Simulation summary

copper thallium aluminum telluride Cu₂TlAlTe₄ [I4̄2m] by r2SCAN -> mass per unit volume 6.141 g/cm3, mean NN distance 2.632 Å, unit cell dimension a 6.196 Å, unit cell dimension c 12.24 Å, Tl-site bond length averaged over the 4 nearest neighbours 2.903 Å